First-principles data

We ran harmonic transition-state theory on rev-vdW-DF2 on SiH3OH(ads) → SiH3(ads) + OH(ads) on Si-terminated t-WSi2(112) (remark: this method missed its lab check on barriers) and found that its log10 of the forward rate constant in s⁻¹ (200 °C) is 7.6, its log10 of the forward rate constant in s⁻¹ (300 °C) is 8.2, its log10 of the forward rate constant in s⁻¹ (400 °C) is 8.7, its log10 of the backward rate constant in s⁻¹ (300 °C, per site at unit coverages) is -1.0 and its log10 of the reaction probability per collision from the gas (300 °C) is -3.3.

When O at an interstitial site in amorphous In-Ga-Zn oxide (In:Ga:Zn = 1:3:6 at. ratio) (charge 0, as a peroxide ion, with O bonded to Zn at 2.04 Å, In at 2.27 Å, Zn at 2.34 Å, and O bonded to Zn at 1.99 Å, Zn at 2.12 Å) is calculated with r2SCAN meta-GGA (remark: a learned potential made the glass), the O-O bond length is 1.520 Å, the highest harmonic wavenumber of the defect's atoms, with the host held is 802 cm-1 and the mean Bader charge of that O is -0.71 e.

We ran r2SCAN meta-GGA on a free-standing 0.61 nm thick (100) film of cubic scandium trialuminide (Al3Sc) [#221] (3 atomic layers thick, Al-terminated top and bottom, top side covered with 6 ordered Cl adatoms per nm², current in the [010] direction at 300 K) (remark: not checked against measurements) and found that its ballistic conductance per width is 5.09 G₀/nm, its ballistic conductance per cross-sectional area is 0.643 ×10¹⁵ S/m², its ratio to the bulk's ballistic conductance per area is 1.11, its ratio to the bulk's conductivity (at the same constant relaxation time) is 0.873 and its ratio to the clean film's ballistic conductance (along the same crystal direction) is 0.944.

We ran r2SCAN+rVV10 on MoCl5 adsorbed on a full inhibitor layer of butyltrihydroxysilane (bound by Si(nBu)(OH)3 → SiC4H11O3* + ½ H2; 5.6 per nm²), less one molecule per cell, on bare TiN(100) (1.78 nm² cell) (remark: not checked against measurements; the adsorbed precursor is ionized, so this holds only at about one per cell) and found that its molecular adsorption energy (negative if bound) is -1.57 eV.

We ran rev-vdW-DF2 on the band of the bend of SiH bonded to three Si (2 modes per cell) at the reacting site after the step Si2H6(g) → Si2H5* + H* (at the two atoms of one dimer (bare Si and bare Si)) on (2×1) reconstruction of clean Si(001) (cell covering 2.4 square nanometres) (remark: not checked against measurements; the product may have lower forms) and found that its infrared intensity (per cell, field normal to the surface) is 0.1 km/mol.

We ran r2SCAN+rVV10 on Nb adatom on a free-standing 1T-PtSe2 monolayer containing a single top-layer Se vacancy (adsorption site on approach from below) (remark: this method missed its lab check) and found that its height above the sheet's mid-plane is -2.25 Å.

We ran PW6B95-D3(BJ)//ωB97X-D3(BJ) on the gas-phase oxidative addition MoCp2 + SiH4 → MoH(SiH3)Cp2 (remark: the same calculation in ωB97M-V missed its lab check on activation energies; part of the path wasn't followed, so the barrier may be higher) and found that its transition-state enthalpy at 298 K (relative to the separated reactants, triplet path) is 31.4 kJ/mol.

When one Kr atom on free-standing monolayer h-BN with a four-atom hole (one N and its three neighbours) whose 6 rim atoms are replaced by O is calculated with rev-vdW-DF2 on r2SCAN+rVV10 geometries (remark: r2SCAN+rVV10 missed its lab check on the few such cases measured), the adsorption energy (in its physisorption well, negative if bound) is -0.139 eV.

When the reaction N-H* + N-SiH2I* → (N)2SiH2* + HI (later ligand exchange; following N-H* + SiH2I2 → N-SiH2I* + HI; the grafted Si is bonded to one NH of the surface) on β-Si3N4(0001) terminated with 6.0 NH2 and 6.0 NH groups per nm² (cell cross-section 1.50 nm² parallel to the surface) is calculated with ωB97M-V//r2SCAN+rVV10 (remark: not checked against measurements), the reaction energy (to the separated products) is 0.95 eV, the reaction energy (to the adsorbed products, before desorption) is -0.02 eV and the desorption energy of the gaseous product is 0.97 eV.

When a single Co adatom on Ru(0001) with 0.25 ML Sn substituted into the top layer is calculated with GGA-PBEsol (remark: the added element's arrangement is assumed), the distance to the nearest Ru atom (at its lowest site) is 2.33 Å, the height above the clean surface's outermost atom (at its lowest site) is 1.13 Å, the Bader charge (at its lowest site) is 0.08 e and the magnitude of its Hirshfeld spin moment (at its lowest site) is 1.71 μB.

When the ReO3⁺ + Cl + 2e⁻ channel in electron ionization of gaseous ReO3Cl is calculated with r2SCAN-D4//ωB97X-D3(BJ) (remark: not checked against measurements), the thermochemical threshold energy at 0 K is 14.85 eV.

We ran r2SCAN meta-GGA on a substitutional Mo impurity at the Ge site (Mo_Ge) in tetragonal germanium oxide (charge +2, atom: O with 1 Mo at 1.85 Å and 2 Ge at 1.94 to 2.04 Å, 1.8 Å from the defect) and found that its Bader charge of O (ground state) is -1.11 e and its change in the Bader charge of O (from the perfect crystal) is 0.18 e.

When a silver-on-nitrogen substitution in ZrN [Fm-3m, cubic] is calculated with RPBE on r2SCAN geometries (remark: not checked against measurements), the solution energy (against bulk Ag and N2) is 7.38 eV.

When a C atom (bonded to 3 H and C; one of 4 alike) of intact adsorbed SiH3(NiPr2) on dried amorphous SiO2 surface with strained, exposed Si and a free OH density of 1.4 nm⁻² (surface coverage 0.69 nm⁻²) is calculated with r2SCAN on r2SCAN+rVV10 geometries (remark: one small patch, and a learned potential made the glass; the surface is metastable, as it has a lower form; at best metastable, as a reacted form is lower), the Bader charge of C (ground state) is -0.01 e, the Bader charge of C (with the core hole, counting its charge) is -1.15 e, the adsorbate's gain of Bader electrons with the core hole (which overstates the charge transfer) is 0.07 and the range of the initial-state C 1s shifts over the like atoms (highest less lowest) is 0.35 eV.

We ran B3LYP-D4/C-PCM on the second intermediate in the aqueous cleavage of the Si-N bond of Si(OPO(OH)2)(OH)2-NHSiH3 (a cluster model of nitride in phosphoric acid) by HF2⁻ (3 further explicit waters, etchant at 1 mol/L, associative path; at this point: adduct) and found that its Si-N distance (bond to the leaving group) is 1.953 Å, its Si-F distance (new bond) is 1.700 Å and its angle between the new bond and the bond to the leaving group is 178 degrees.

We ran G₀W₀@r2SCAN + r2SCAN+rVV10 relaxation energies on interstitial Ru (Ru_i) in alpha-germanium monotelluride [#160] (remark: a lower state may be missing; spin-orbit coupling matters here, and is left out; less sure for a partly filled d or f shell; a charge may not be stable; not converged with the cell's size; not checked against measurements) and found that its transition level above valence band (0/-1) is 0.48 eV and its transition level above valence band (-1/-2) is 0.54 eV.

We ran HSE06 hybrid DFT on wurtzite AlN with Sr on 4.17% of the cation sites and Ge on 4.17% of the cation sites (stress-free, one quasi-random Al44Sr2Ge2N48 cell, single domain) (remark: not checked against measurements) and found that its piezoelectric constant e33 is 1.50 C/m², its piezoelectric constant e31 is -0.52 C/m², its piezoelectric constant e15 is -0.37 C/m² and its piezoelectric constant e31,f of a clamped film is -0.98 C/m².

When P on C's site in 4H-SiC [P63mc] (4H polytype, quasi-cubic (k) C site, charge +1, no free-carrier scattering, 1e20 defects/cm³) is calculated with PBEsol (partly with r2SCAN force constants) + T-matrix and Boltzmann transport (remark: the same calculation in r2SCAN missed its lab check on dopants that give free carriers; the defect's scattering is probably a little low), the lattice thermal conductivity at 300 K (perpendicular to c) is 287 W/(m K) and the lattice thermal conductivity at 300 K (along c) is 255 W/(m K).

We ran r2SCAN+rVV10 with HSE06 band edges on interstitial N (N_i) in rhombohedral antimony tritelluride (at the chemical-potential limit giving the lowest formation energy, Δμ(N) = -1.03 eV (elemental reference)) (remark: an unsure finite-size correction; a lower state may be missing; not checked against measurements) and found that its formation energy with Fermi level at valence band top (charge -1) is 3.34 eV, its formation energy with Fermi level at valence band top (charge -3) is 3.92 eV and its formation energy with Fermi level in mid gap is 3.13 eV.

When initially clean AlN(10-10) with 6.5 adsorbed HBr molecules per nm² (simulation cell with a 0.93 nm² cross-section parallel to the surface) is calculated with HSE06//r2SCAN+rVV10, the shift of the vacuum level from the unmodified surface (against the potential deep in the slab) is 2.23 eV.

We ran CCSD(T)//PBE0-D3(BJ) on the gas-phase reaction MoO2Cl2(PH3) → MoO2Cl2 + PH3 and found that its bond dissociation enthalpy at 298 K is 22.5 kJ/mol.

When the isolated neutral Mo–Ir diatomic system (lowest state found, E_int/V_nn, with V_nn the nuclear repulsion energy) is calculated with scalar-relativistic r2SCAN (remark: not checked against measurements), the screening function (0.35 Å apart) is 0.0811, the screening function (0.4 Å apart) is 0.0636, the screening function (0.45 Å apart) is 0.0499, the screening function (0.5 Å apart) is 0.0392, the screening function (0.6 Å apart) is 0.0253 and the screening function (0.7 Å apart) is 0.0170.

When an O atom (bonded to 3 In and 1 Zn at 1.98 to 2.35 Å) in amorphous In-Ga-Zn oxide (In:Ga:Zn = 5:1:6) (defect-free, quenched sample 2) is calculated with r2SCAN meta-GGA (remark: such values missed their lab check; a learned potential made the glass), the quadrupole coupling C_Q of ¹⁷O is -3.52 MHz and the field-gradient asymmetry η is 0.31.

We ran r2SCAN+rVV10 on NF3 adsorbed on bare Ir(111) (coverage 0.98 per nm², intact) (remark: at best metastable, as a reacted form is lower in r2SCAN+rVV10) and found that its shortest bond from adsorbate N to surface Ir is 2.03 Å and its largest change in F-N bond length on adsorption is 0.017 Å.

We ran ωB97M-V//ωB97X-D3(BJ) on the gas-phase dissociative electron attachment e⁻ + CHF2OCH3 → CHF2O⁻ + CH3 (parent molecule: difluoromethyl methyl ether) (remark: not checked against measurements) and found that its thermochemical threshold energy at 0 K is 0.21 eV.

We ran r2SCAN+rVV10 on initially bare monoclinic ZrO2(-111), after replacing 1.5 O per nm² by 2 F each (1.33 nm² cell) and found that its mean Bader charge (added F bonded to 1 Zr) is -0.78 e and its mean F-Zr bond length (added F bonded to 1 Zr) is 2.060 Å.

When gaseous Ti(N(CH3)2)3Cp (10 Pa in 100 Pa of N2) is calculated with unimolecular rate theory on ωB97M-V//PBE0-D3(BJ) (remark: this method missed its lab check on main-group rates), the log10 of the total one-step unimolecular decomposition rate in s⁻¹ (100 °C) is -5.3, the log10 of the total one-step unimolecular decomposition rate in s⁻¹ (200 °C) is -1.6, the log10 of the total one-step unimolecular decomposition rate in s⁻¹ (300 °C) is 0.9, the log10 of the total one-step unimolecular decomposition rate in s⁻¹ (400 °C) is 2.6 and the temperature at which the total one-step unimolecular decomposition rate reaches 0.01 s⁻¹ is 185 °C.

We ran HSE06 hybrid DFT on interstitial In in rutile SnO2 [P42/mnm] (in the lowest form on its migration path) (remark: a rival form or path lies close; not checked against measurements) and found that its relaxation volume (charge +3, Fermi level at the valence band top) is 17.8 Å³ and its relaxation volume (charge +3, Fermi level at the conduction band bottom) is 44.3 Å³.

When a single Ru adatom at an A step (with a square microfacet) of Pt(111) is calculated with RPBE (remark: the adatom is metastable, as it's lower once it enters or rearranges the surface), the energy at the step's foot relative to the terrace is -1.033 eV.

When a substrate-free film of 5 cation planes cut parallel to (110) from a halite-type GaN crystal (Fm-3m) (pristine surface) is calculated with LDA on r2SCAN+rVV10 geometries (remark: not checked against measurements), the energy of the crystal that it was cut from relative to the bulk wurtzite (P63mc) phase is 872.5 meV per cation.

When the gas-phase reaction Si(CH3)3(N(CH3)2) + Si(OCH3)(OSiH3)3 → Si(CH3)3(OSi(OSiH3)3) + N(CH3)3 (second reactant: a molecular model of a methoxy group; surface modeled: silica) is calculated with ωB97M-V//ωB97X-D3(BJ) (remark: not checked against measurements), the reaction enthalpy at 298 K is -114.8 kJ/mol, the Gibbs energy of reaction at 100 °C and 1 bar is -97.4 kJ/mol, the Gibbs energy of reaction at 200 °C and 1 bar is -93.1 kJ/mol, the Gibbs energy of reaction at 300 °C and 1 bar is -88.8 kJ/mol and the Gibbs energy of reaction at 400 °C and 1 bar is -84.6 kJ/mol.

We ran transition-state theory on rev-vdW-DF2//r2SCAN+rVV10 (no better than guessing on published processes) on the initial uptake of AlCl3 after the inhibitor (dimethylamino)trimethylsilane (100 Pa; a full layer wherever it stays) on bare Cu(111) versus methylated amorphous SiO2 (a model of SiOCH), with 2.8 Si-CH3 and 1.4 OH per nm² (precursor at 10 Pa) (remark: this method missed its lab check on sticking probabilities; first steps on ideal surfaces, not a film's selectivity; one patch of a glass that a learned potential made; the limits are for a further step that takes 1 s or no time; the slab may have a lower form; this approach missed its lab check on selectivity; uptake on Cu(111) may be too high) and found that its lower limit of log10 of the uptake rate on Cu(111) over that on SiOCH (150 °C) is 5.0, its lower limit of log10 of the uptake rate on Cu(111) over that on SiOCH (250 °C) is 2.0, its lower limit of log10 of the uptake rate on Cu(111) over that on SiOCH (350 °C) is -0.1, its upper limit of log10 of the uptake rate on Cu(111) over that on SiOCH (150 °C) is 8.7, its upper limit of log10 of the uptake rate on Cu(111) over that on SiOCH (250 °C) is 8.0 and its upper limit of log10 of the uptake rate on Cu(111) over that on SiOCH (350 °C) is 7.5.